Relaxed structures from a DFT study of these cases:
- C on O's site with added H near the interface of amorphous HfO2 on amorphous InGa3Zn2O8
- C on O's site near the interface of amorphous HfO2 on amorphous InGa3Zn2O8

They can include metastable forms and reference structures, such as a clean host or a free molecule. Learned potentials proposed many of the starting structures, and made any amorphous part.

A periodic cell (CGa30HHf40In10O159Zn20, charge +5), relaxed in r2SCAN:
261
Lattice="11 0 0 0 11 0 0 0 25.96" pbc="T T T"
Ga 0.898 4.908 0.209
O 0.62 1.412 0.516
Ga 1.859 9.359 0.585
O 4.564 5.717 0.721
O 0.663 7.979 0.729
O 4.435 10.949 0.656
O 10.279 5.842 0.939
O 3.512 8.463 0.916
Zn 4.861 1.866 0.967
In 9.681 2.434 1.062
O 7.702 9.931 1.346
O 1.865 5.608 1.673
O 7.287 5.875 1.685
Zn 7.301 0.829 1.766
Zn 7.181 7.953 1.801
In 9.803 9.868 1.887
O 1.019 10.354 1.941
Zn 5.779 4.596 2.041
O 3.239 1.982 2.109
O 6.254 2.646 2.139
Ga 4.596 9.788 2.125
Ga 1.448 1.348 2.208
Zn 2.753 3.871 2.333
Ga 0.481 6.847 2.279
O 9.207 7.832 2.342
O 9.352 0.886 2.495
In 3.475 6.84 2.456
O 0.885 3.181 2.6
O 8.923 3.668 2.558
Ga 8.968 5.525 2.567
O 5.343 8.094 2.81
O 5.828 0.085 3.043
O 1.683 7.902 3.208
O 4.196 4.84 3.304
O 3.379 10.194 3.451
Zn 7.551 2.876 3.644
O 10.64 5.797 3.575
Zn 4.102 1.049 3.693
Ga 1.526 9.726 3.72
O 1.202 0.776 4.064
Ga 0.435 4.204 4.085
O 10.315 9.714 4.103
O 8.192 6.069 4.277
In 10.111 0.889 4.519
In 9.116 7.953 4.488
Ga 6.797 10.662 4.529
O 3.668 6.994 4.705
Ga 5.563 7.851 4.668
O 7.166 8.894 4.724
O 8.044 1.034 4.952
O 10.383 3.026 5.07
O 6.669 3.596 5.148
Ga 3.709 5.121 5.1
O 3.682 2.062 5.223
O 1.874 4.77 5.183
Ga 7.332 5.213 5.63
O 1.708 9.458 5.594
O 5.908 6.375 5.72
Ga 2.838 8.102 5.923
O 5.909 0.278 6.03
In 1.943 1.25 6.017
Zn 5.119 2.88 6.148
O 4.629 8.724 6.298
O 9.845 7.873 6.433
Zn 10.997 9.409 6.52
O 10.841 0.416 6.594
Ga 7.508 1.195 6.768
Ga 10.48 3.358 6.864
O 4.128 4.543 6.851
Zn 1.702 5.342 7.108
Ga 4.748 10.384 7.094
O 1.167 2.708 7.322
O 8.157 5.2 7.313
O 3.083 0.096 7.424
O 10.815 5.077 7.37
O 2.201 7.264 7.427
Zn 5.617 7.271 7.375
Ga 9.56 6.441 7.516
O 9.119 2.321 7.625
O 6.343 2.36 7.609
O 8.305 10.813 7.793
Ga 9.934 0.654 8.271
O 7.256 7.729 8.273
O 0.35 9.813 8.58
Ga 4.369 4.614 8.746
O 5.673 10.378 8.704
In 7.715 3.567 8.784
Ga 7.376 9.48 8.801
Ga 2.13 10.402 8.84
Zn 1.97 2.835 8.97
O 4.618 6.723 8.974
Zn 5.434 1.404 9.126
O 2.554 5.219 9.178
O 10.181 7.012 9.229
Ga 2.868 7.351 9.174
O 3.95 2.798 9.265
O 6.088 4.671 9.554
O 3.296 9.188 9.586
Ga 10.472 8.759 9.817
O 1.799 0.85 9.882
O 7.133 1.885 10.112
In 6.465 6.677 10.06
O 8.788 9.48 10.077
O 9.943 1.128 10.175
O 9.121 4.094 10.255
Ga 9.572 5.848 10.556
O 1.684 7.23 10.658
O 6.378 8.779 10.662
Ga 4.783 9.785 10.678
O 1.526 3.329 10.841
Ga 1.749 5.291 10.874
O 4.867 0.633 10.963
Ga 8.317 0.934 11.146
In 3.168 1.845 11.192
O 8.234 6.87 11.2
Zn 0.575 0.297 11.28
O 0.149 9.399 11.484
In 10.475 3.054 11.623
O 10.992 5.246 11.559
Zn 5.954 2.387 11.696
Ga 7.992 8.765 11.697
H 7.274 4.608 12.026
O 4.325 3.196 12.349
Ga 1.111 8.018 12.283
O 5.861 6.02 12.374
O 4.427 9.096 12.37
O 8.291 10.562 12.415
O 2.417 0.54 12.68
O 7.545 1.938 12.668
O 2.291 5.72 12.714
O 10.819 1.313 12.819
C 6.651 5.135 12.763
O 10.685 7.268 13.216
Ga 3.101 4.14 13.318
Zn 5.698 8.014 13.276
O 7.584 8.238 13.429
O 9.703 3.99 13.526
Zn 9.981 10.566 13.472
O 1.454 3.376 13.612
Zn 3.319 10.011 13.562
Hf 0.207 5.36 13.659
O 2.12 8.38 13.801
O 6.804 4.778 13.986
Hf 7.313 0.791 14.315
Hf 1.6 1.405 14.311
Zn 8.902 7.527 14.547
O 4.014 5.08 14.637
Hf 3.072 6.954 14.84
O 0.334 10.773 14.931
O 5.768 1.997 15.028
O 4.909 7.772 15.033
O 5.897 10.469 15.115
O 8.758 10.658 15.117
O 9.759 5.901 15.189
Hf 8.65 4.157 15.275
O 1.405 5.739 15.309
O 8.49 2.168 15.365
O 3.231 2.305 15.393
O 2.84 10.716 15.366
Hf 5.24 3.833 15.557
O 0.618 2.129 16.021
Hf 9.934 0.982 16.23
Hf 4.55 0.654 16.268
O 7.823 7.671 16.32
Hf 6.12 8.855 16.39
Hf 1.237 9.506 16.381
O 6.939 4.614 16.465
O 2.577 7.872 16.564
O 10.751 7.935 16.657
O 9.891 4.191 16.939
Hf 0.096 5.903 16.862
Hf 2.183 2.869 17.187
O 4.335 3.797 17.274
O 4.683 9.85 17.448
O 10.396 10.375 17.421
O 5.979 1.244 17.667
O 5.395 7.387 17.733
Hf 9.086 8.604 17.781
O 3.48 1.505 17.927
O 1.581 4.665 17.866
O 7.433 9.792 17.902
O 9.48 1.691 18.05
Hf 6.776 6 17.973
O 2.082 10.081 18.007
Hf 3.502 8.231 18.445
O 1.091 1.962 18.675
O 8.321 6.933 18.796
Hf 5.26 2.821 18.905
Hf 10.372 3.444 18.906
O 10.718 5.846 18.875
O 1.6 7.712 19.164
O 5.958 4.831 19.268
Hf 6.565 0.127 19.384
Hf 10.142 0.245 19.385
Hf 2.74 0.452 19.517
O 3.663 6.361 19.483
O 10.067 8.945 19.51
O 6.986 2.19 19.849
O 8.787 4.34 19.791
Hf 1.683 5.745 19.848
O 4.735 0.997 20.074
O 3.52 9.523 20.063
O 0.881 10.833 20.344
O 8.387 10.908 20.283
O 4.145 3.44 20.444
O 0.657 4.002 20.447
O 9.987 2.011 20.528
Hf 9.443 6.215 20.476
Hf 0.825 8.806 20.7
O 6.227 9.747 20.945
Hf 4.626 5.339 21.116
O 2.438 1.65 21.213
O 0.283 6.81 21.288
Hf 7.779 3.309 21.376
O 8.249 7.57 21.405
Hf 0.627 2.299 21.647
O 2.592 5.643 21.676
O 6.572 4.897 21.814
O 5.293 7.166 21.933
Hf 4.453 9.079 21.909
Hf 8.146 9.553 21.878
O 10.291 9.499 22.008
Hf 4.275 2.066 22.105
O 2.338 8.448 22.102
O 9.021 5.186 22.208
O 6.299 2.214 22.502
O 4.27 10.993 22.55
O 4.226 4.042 22.89
Hf 7.18 6.588 22.889
O 8.765 2.713 23.06
Hf 1.694 6.771 23.114
O 0.557 3.473 23.235
O 0.459 0.945 23.318
O 7.184 8.63 23.472
O 8.681 10.7 23.535
Hf 10.685 10.171 23.838
Hf 9.679 4.352 23.968
O 0.38 8.226 23.969
O 4.309 8.921 24.04
O 3.233 1.757 24.078
Hf 7.161 2.144 24.428
O 5.859 5.929 24.448
O 3.169 6.359 24.388
O 0.358 5.793 24.492
O 8.645 6.364 24.487
O 6.112 0.284 24.642
Hf 3.963 10.866 24.592
Hf 1.323 2.18 24.768
Hf 4.187 4.463 24.815
O 1.946 10.372 25.02
O 8.102 3.844 25.19
Hf 7.507 9.928 25.181
O 5.474 2.989 25.377
Hf 4.694 7.45 25.386
Hf 10.227 7.356 25.391
O 9.617 9.369 25.541
O 10.734 3.511 25.589
O 2.387 3.834 25.591
Zn 7.298 5.488 25.784
O 8.228 1.185 25.91
O 6.406 8.287 25.936

A periodic cell (CGa30HHf40In10O159Zn20, charge +4, net moment 1 μB), relaxed in r2SCAN:
261
Lattice="11 0 0 0 11 0 0 0 25.96" pbc="T T T"
Ga 0.899 4.902 0.206
O 0.628 1.411 0.508
Ga 1.86 9.354 0.581
O 4.428 10.95 0.647
O 4.566 5.712 0.706
O 0.673 7.965 0.711
O 10.28 5.836 0.929
O 3.515 8.461 0.906
Zn 4.861 1.865 0.97
In 9.688 2.437 1.068
O 7.701 9.935 1.335
O 1.867 5.603 1.667
O 7.283 5.876 1.678
Zn 7.306 0.834 1.763
Zn 7.181 7.955 1.802
In 9.802 9.87 1.884
O 1.018 10.351 1.928
O 3.239 1.987 2.107
O 6.261 2.645 2.128
Zn 5.784 4.594 2.051
Ga 4.597 9.79 2.121
Ga 1.449 1.347 2.204
Ga 0.479 6.844 2.271
O 9.207 7.83 2.326
Zn 2.751 3.872 2.357
O 9.352 0.889 2.49
In 3.473 6.843 2.455
O 0.877 3.184 2.588
O 8.915 3.671 2.553
Ga 8.961 5.527 2.568
O 5.343 8.097 2.8
O 5.824 0.086 3.034
O 1.679 7.906 3.189
O 4.2 4.852 3.298
O 3.373 10.193 3.439
O 10.636 5.798 3.566
Zn 4.095 1.043 3.7
Zn 7.554 2.864 3.651
Ga 1.516 9.727 3.717
O 1.204 0.777 4.052
Ga 0.433 4.206 4.083
O 10.318 9.716 4.077
O 8.183 6.081 4.265
In 10.112 0.888 4.523
In 9.121 7.959 4.484
Ga 6.795 10.67 4.524
O 3.664 7.008 4.696
Ga 5.56 7.862 4.665
O 7.168 8.901 4.706
O 8.039 1.051 4.936
O 10.383 3.03 5.067
O 6.645 3.613 5.127
Ga 3.718 5.136 5.101
O 3.674 2.074 5.214
O 1.88 4.778 5.16
Ga 7.325 5.22 5.62
O 1.702 9.454 5.586
O 5.898 6.382 5.715
Ga 2.84 8.108 5.93
O 5.907 0.286 6.021
In 1.938 1.264 6.021
Zn 5.108 2.891 6.151
O 4.632 8.734 6.29
O 9.841 7.886 6.429
O 10.85 0.42 6.585
Zn 0.009 9.408 6.55
Ga 7.507 1.206 6.764
Ga 10.473 3.373 6.864
O 4.11 4.553 6.855
Zn 1.704 5.337 7.101
Ga 4.75 10.393 7.095
O 1.172 2.741 7.319
O 10.809 5.098 7.347
O 8.148 5.21 7.3
O 3.081 0.101 7.421
O 2.199 7.265 7.426
Zn 5.621 7.282 7.375
Ga 9.548 6.456 7.519
O 9.112 2.331 7.617
O 6.336 2.369 7.603
O 8.307 10.819 7.78
Ga 9.936 0.665 8.27
O 7.265 7.739 8.271
O 0.356 9.813 8.595
O 5.677 10.384 8.702
In 7.706 3.585 8.778
Ga 4.359 4.626 8.755
Ga 7.382 9.493 8.798
Ga 2.135 10.409 8.845
Zn 1.954 2.834 8.985
O 4.619 6.736 8.969
Zn 5.431 1.41 9.127
O 2.55 5.247 9.194
O 10.176 7.026 9.231
Ga 2.862 7.355 9.179
O 3.941 2.805 9.265
O 6.076 4.676 9.569
O 3.298 9.192 9.592
Ga 10.467 8.77 9.837
O 1.805 0.858 9.893
O 7.126 1.905 10.112
In 6.47 6.683 10.058
O 8.781 9.496 10.089
O 9.941 1.142 10.187
O 9.114 4.113 10.244
Ga 9.566 5.862 10.555
O 1.67 7.253 10.677
O 6.369 8.777 10.672
Ga 4.779 9.786 10.686
O 1.536 3.347 10.862
Ga 1.739 5.31 10.886
O 4.874 0.633 10.97
Ga 8.306 0.952 11.151
In 3.182 1.855 11.196
O 8.232 6.885 11.216
Zn 0.564 0.313 11.272
O 0.115 9.42 11.534
In 10.461 3.047 11.608
O 10.982 5.261 11.574
Zn 5.96 2.415 11.688
Ga 7.98 8.778 11.708
H 7.3 4.629 12.046
Ga 1.094 8.029 12.307
O 4.333 3.208 12.366
O 5.857 6.011 12.396
O 4.41 9.08 12.374
O 8.265 10.579 12.43
O 2.453 0.556 12.699
O 7.538 1.958 12.678
O 2.284 5.745 12.74
O 10.846 1.308 12.85
C 6.656 5.134 12.78
Ga 3.096 4.152 13.31
O 10.676 7.271 13.252
Zn 5.692 8.007 13.271
O 7.574 8.245 13.445
Zn 10.005 10.54 13.445
O 9.699 3.982 13.539
O 1.453 3.393 13.637
Zn 3.322 10.012 13.568
Hf 0.199 5.349 13.668
O 2.1 8.397 13.832
O 6.799 4.759 14.002
Hf 7.326 0.774 14.3
Hf 1.595 1.41 14.302
Zn 8.925 7.531 14.527
O 4.008 5.079 14.645
Hf 3.065 6.948 14.835
O 0.347 10.771 14.947
O 5.777 1.98 15.028
O 4.903 7.766 15.035
O 5.906 10.459 15.116
O 8.776 10.642 15.104
O 9.748 5.888 15.2
Hf 8.642 4.14 15.276
O 1.4 5.739 15.321
O 8.497 2.15 15.368
O 3.248 2.308 15.399
O 2.852 10.712 15.379
Hf 5.225 3.813 15.549
O 0.627 2.125 16.033
Hf 9.945 0.965 16.219
Hf 4.559 0.645 16.26
O 7.825 7.659 16.321
Hf 6.124 8.841 16.38
Hf 1.248 9.496 16.374
O 6.927 4.591 16.472
O 2.585 7.862 16.57
O 10.755 7.926 16.656
O 9.882 4.181 16.947
Hf 0.087 5.894 16.86
Hf 2.193 2.859 17.186
O 4.334 3.793 17.279
O 10.398 10.362 17.423
O 4.696 9.84 17.452
O 5.985 1.239 17.668
O 5.398 7.377 17.733
Hf 9.088 8.594 17.774
O 3.489 1.493 17.924
O 1.571 4.647 17.871
O 7.439 9.785 17.899
O 9.493 1.68 18.046
Hf 6.778 5.988 17.965
O 2.087 10.07 18.007
Hf 3.509 8.225 18.44
O 1.104 1.949 18.684
O 8.323 6.921 18.792
Hf 5.265 2.814 18.9
Hf 10.381 3.431 18.899
O 10.723 5.845 18.876
O 1.607 7.705 19.166
O 5.963 4.824 19.27
Hf 6.567 0.118 19.375
Hf 10.146 0.234 19.381
Hf 2.742 0.445 19.512
O 3.666 6.348 19.478
O 10.069 8.93 19.509
O 6.991 2.182 19.846
O 8.796 4.329 19.79
Hf 1.686 5.736 19.843
O 4.739 0.99 20.072
O 3.524 9.515 20.063
O 0.884 10.822 20.342
O 8.389 10.899 20.277
O 4.147 3.432 20.44
O 0.66 3.994 20.447
O 9.99 2 20.525
Hf 9.445 6.208 20.469
Hf 0.828 8.797 20.696
O 6.23 9.739 20.94
Hf 4.629 5.332 21.111
O 2.442 1.64 21.213
O 0.285 6.802 21.287
Hf 7.782 3.303 21.371
O 8.252 7.564 21.4
Hf 0.631 2.291 21.641
O 2.595 5.636 21.672
O 6.575 4.889 21.81
O 5.296 7.16 21.924
Hf 4.457 9.073 21.905
Hf 8.149 9.547 21.872
O 10.293 9.495 22.003
Hf 4.278 2.059 22.102
O 2.34 8.441 22.099
O 9.021 5.182 22.204
O 6.302 2.206 22.497
O 4.275 10.987 22.545
O 4.23 4.036 22.886
Hf 7.183 6.582 22.884
O 8.768 2.708 23.055
Hf 1.695 6.764 23.109
O 0.555 3.467 23.227
O 0.46 0.94 23.313
O 7.185 8.625 23.465
O 8.683 10.694 23.528
Hf 10.689 10.165 23.834
Hf 9.679 4.349 23.963
O 0.378 8.218 23.959
O 4.312 8.915 24.034
O 3.232 1.749 24.07
Hf 7.162 2.14 24.425
O 5.862 5.927 24.438
O 3.173 6.358 24.379
O 0.357 5.787 24.484
O 8.646 6.361 24.48
O 6.113 0.279 24.637
Hf 3.961 10.86 24.588
Hf 1.324 2.179 24.761
Hf 4.19 4.46 24.814
O 1.944 10.36 25.008
O 8.098 3.845 25.178
Hf 7.509 9.926 25.176
O 5.472 2.982 25.367
Hf 4.696 7.445 25.384
Hf 10.228 7.352 25.388
O 9.619 9.365 25.533
O 10.733 3.507 25.583
O 2.385 3.834 25.572
Zn 7.296 5.487 25.78
O 8.236 1.186 25.899
O 6.41 8.283 25.929

A periodic cell (CGa30HHf40In10O159Zn20, charge +7), relaxed in r2SCAN:
261
Lattice="11 0 0 0 11 0 0 0 25.96" pbc="T T T"
Ga 0.918 4.838 0.263
O 0.627 1.36 0.49
Ga 1.897 9.31 0.581
O 4.46 10.913 0.674
O 4.585 5.662 0.774
O 0.645 7.978 0.774
O 3.538 8.412 0.95
Zn 4.905 1.824 1.015
In 9.651 2.414 1.032
O 10.316 5.793 0.966
O 7.731 9.872 1.349
O 1.909 5.599 1.694
O 7.301 5.824 1.731
Zn 7.334 0.758 1.784
Zn 7.202 7.914 1.799
In 9.847 9.808 1.836
O 1.088 10.335 1.919
O 3.28 1.951 2.141
Zn 5.765 4.579 2.084
Ga 1.482 1.325 2.157
O 6.269 2.657 2.203
Ga 4.634 9.769 2.151
Ga 0.535 6.825 2.289
O 9.394 0.837 2.436
Zn 2.828 3.851 2.355
O 9.192 7.76 2.354
O 0.934 3.185 2.503
In 3.517 6.819 2.507
O 8.997 3.646 2.608
Ga 8.989 5.516 2.587
O 5.408 8.09 2.827
O 5.861 0.069 3.063
O 1.698 7.875 3.28
O 4.183 4.82 3.425
O 3.422 10.143 3.496
O 10.667 5.804 3.587
Zn 7.59 2.839 3.651
Ga 1.53 9.722 3.697
Zn 4.081 1.015 3.751
O 1.227 0.783 4.015
Ga 0.441 4.168 3.97
O 10.382 9.674 4.026
In 10.156 0.846 4.442
O 8.289 5.995 4.389
In 9.2 7.929 4.476
Ga 6.865 10.685 4.545
O 3.736 7.035 4.718
Ga 5.659 7.862 4.673
O 8.118 1.071 4.848
O 7.275 8.92 4.775
O 10.533 2.994 5.064
O 1.751 4.923 5.176
Ga 3.61 5.189 5.211
O 3.583 2.05 5.276
O 6.875 3.391 5.386
O 1.791 9.591 5.599
Ga 7.336 5.144 5.678
O 5.974 6.372 5.696
Ga 3.03 8.304 5.836
O 5.953 0.485 5.962
In 1.889 1.132 6.041
Zn 5.038 2.83 6.221
O 4.803 8.816 6.244
Zn 0.902 6.256 6.337
O 10.271 7.683 6.313
O 10.854 0.318 6.524
Ga 7.526 1.594 6.593
Zn 0.126 9.387 6.631
Ga 10.518 3.588 6.785
O 4.199 4.516 6.856
Ga 4.892 10.476 7.042
O 2.298 7.353 7.263
O 10.598 5.278 7.361
Zn 6.201 7.267 7.366
O 3.207 0.121 7.454
O 9.037 2.64 7.463
O 7.862 5.423 7.513
O 0.768 2.412 7.574
Ga 9.283 6.728 7.629
O 8.397 0.219 7.698
O 6.296 2.429 7.772
O 7.844 8.08 7.922
Ga 10.065 1.1 8.063
Ga 7.605 9.785 8.506
O 0.627 9.62 8.629
O 5.84 10.347 8.611
Ga 4.331 4.596 8.73
O 4.974 6.665 8.7
Ga 3.218 7.312 8.849
In 7.69 3.671 8.852
Ga 2.311 10.391 8.866
Zn 1.895 2.837 8.968
Zn 5.523 1.373 9.21
O 3.843 2.843 9.213
O 10.136 7.112 9.297
O 3.398 9.036 9.543
O 2.887 5.623 9.574
O 1.853 0.808 9.917
O 5.936 4.518 9.919
O 9.962 1.308 9.998
Ga 0.167 8.472 9.951
O 8.347 10.025 10.243
O 9.131 4.149 10.279
O 7.086 2.134 10.416
In 6.178 6.483 10.451
Ga 9.572 5.885 10.568
O 6.158 8.508 10.728
Ga 4.738 9.698 10.732
O 4.76 0.514 10.756
Ga 8.306 0.827 10.801
O 1.52 3.501 10.757
O 1.445 7.528 10.934
Ga 1.779 5.486 11.025
Zn 0.423 0.339 11.074
O 8.148 6.863 11.109
In 3.233 1.888 11.155
Ga 7.897 8.684 11.428
In 10.548 3.141 11.617
Zn 5.965 3.285 11.563
O 10.984 5.387 11.62
O 10.85 9.537 11.618
O 4.193 3.322 12.324
O 4.37 9.187 12.489
O 8.109 0.603 12.623
O 5.973 5.993 12.636
Ga 0.885 8.264 12.575
O 2.549 0.715 12.74
O 10.872 1.314 12.709
O 2.31 5.797 12.851
O 7.768 8.815 13.234
C 6.821 5.316 13.34
O 1.219 3.449 13.447
O 10.55 7.337 13.382
Zn 9.838 10.696 13.405
O 6.682 4.018 13.457
O 9.691 3.99 13.507
Ga 2.961 4.066 13.467
Zn 5.863 8.533 13.453
Zn 3.309 10.188 13.634
Hf 0.188 5.383 13.719
H 4.826 5.581 13.707
O 7.717 5.853 14.033
O 1.993 8.583 14.027
Hf 1.454 1.487 14.191
Hf 7.304 0.661 14.445
Zn 8.867 7.605 14.406
O 4.269 5.229 14.456
Hf 3.064 7.065 14.832
O 0.297 10.829 14.876
O 4.967 7.759 14.997
O 5.634 1.757 15.07
O 3.108 2.874 15.102
O 5.967 10.254 15.188
O 8.764 10.614 15.218
O 8.467 2.144 15.301
Hf 8.684 4.185 15.259
O 1.539 5.703 15.332
O 9.914 5.835 15.284
O 2.846 10.954 15.401
Hf 5.143 3.608 15.497
O 0.639 2.156 16
Hf 9.941 1.006 16.247
O 7.961 7.731 16.167
O 6.863 4.542 16.291
Hf 1.221 9.517 16.345
Hf 4.619 0.366 16.436
Hf 6.202 8.656 16.5
O 2.651 7.893 16.575
O 10.877 7.896 16.71
Hf 0.177 5.854 16.903
O 9.886 4.127 16.982
Hf 2.206 2.872 17.152
O 4.368 3.706 17.252
O 10.434 10.353 17.394
O 4.754 9.703 17.569
O 6.036 1.138 17.699
O 5.45 7.182 17.717
O 3.501 1.454 17.839
Hf 9.158 8.531 17.762
O 1.655 4.628 17.891
Hf 6.811 5.777 17.962
O 7.459 9.661 17.958
O 2.113 10.051 17.968
O 9.466 1.632 18.069
Hf 3.493 8.115 18.509
O 1.134 1.926 18.639
O 8.354 6.821 18.683
Hf 5.259 2.712 18.929
Hf 10.358 3.384 18.929
O 10.737 5.751 18.9
O 1.604 7.625 19.158
O 5.986 4.683 19.275
Hf 6.574 0.023 19.433
Hf 10.134 0.169 19.389
Hf 2.705 0.422 19.482
O 3.682 6.289 19.528
O 10.091 8.885 19.5
O 8.764 4.281 19.798
O 6.973 2.091 19.885
Hf 1.681 5.661 19.899
O 4.704 0.909 20.044
O 3.461 9.445 20.083
O 0.88 10.772 20.323
O 8.396 10.83 20.308
O 9.996 1.934 20.526
O 4.151 3.369 20.459
O 0.663 3.924 20.455
Hf 9.438 6.162 20.474
Hf 0.861 8.745 20.713
O 6.221 9.678 20.982
O 2.429 1.589 21.209
Hf 4.62 5.264 21.177
O 0.288 6.749 21.289
Hf 7.757 3.248 21.393
O 8.221 7.505 21.368
Hf 0.621 2.225 21.666
O 2.59 5.569 21.717
O 6.567 4.836 21.836
Hf 4.435 9.013 21.936
Hf 8.167 9.48 21.898
O 5.288 7.1 21.968
O 10.318 9.42 22.012
Hf 4.256 1.996 22.126
O 2.338 8.375 22.132
O 9.022 5.148 22.214
O 6.281 2.157 22.516
O 4.26 10.931 22.558
O 4.225 3.98 22.917
Hf 7.192 6.529 22.907
O 8.75 2.673 23.071
O 0.551 3.425 23.235
Hf 1.699 6.701 23.157
O 0.474 0.887 23.326
O 7.227 8.554 23.49
O 8.71 10.633 23.541
Hf 10.713 10.107 23.848
Hf 9.687 4.303 23.979
O 0.395 8.159 23.997
O 3.246 1.707 24.084
O 4.331 8.864 24.061
Hf 7.152 2.091 24.441
O 3.186 6.303 24.42
O 0.373 5.734 24.525
O 5.877 5.863 24.482
O 8.659 6.291 24.512
O 6.125 0.223 24.631
Hf 3.983 10.817 24.606
Hf 1.333 2.144 24.765
Hf 4.202 4.407 24.843
O 1.972 10.301 25.008
O 8.139 3.766 25.245
Hf 7.525 9.877 25.188
O 5.489 2.934 25.407
Hf 10.239 7.288 25.413
Hf 4.712 7.397 25.412
O 9.635 9.315 25.548
O 10.751 3.468 25.593
O 2.405 3.781 25.621
Zn 7.313 5.411 25.823
O 8.209 1.121 25.918
O 6.424 8.236 25.94
